With LAK, we obtain for Pt2Au [#164] (in the IrPt2 lattice) a calculated bandgap energy of 0.00 eV.
Calculations on PbBa4O5 [#79] ((001) biaxial strain, ε∥ = +3%, ε⊥ = 0) with optB88-vdW yield a calculated bandgap energy of 2.52 eV.
With DFT-HSE06, we obtain for Ag2CuC3N3S3 [#8] a calculated bandgap energy of 3.33 eV.
When unstrained AlSb (F-43m) is measured, the band gap is 1.63 eV (300 K). With DFT-HSE06, we obtain for AlSb [#216] (-1% axial strain in the [110] direction) a calculated bandgap energy of 1.70 eV.